Calculated properties

[PBEsol] AlIn3NP3 [Cm], +2.4% shear strain between [100] and [010] (remark: without LO-TO splitting): top optical phonon = 651 cm⁻¹
[PBEsol] Ba2Al2O5 [C2/m] (remark: without LO-TO splitting): top optical phonon = 718 cm⁻¹